Simulation summary

Compound, Space group, Functional, Density of states within about 0.4 eV of the Fermi energy [states/eV per atom]
TaMoS4, Pmma, HISS+SOC, 0.250